Simulation summary

ordered Hf₀.₅Zr₀.₅N (space group P3m1) by PBE => enthalpy of formation -1.72 eV per atom